crystal  space group  theory  mean first-shell distance at the At site [angstrom]
C7H5AtO2  P21  HSE06+D3  2.203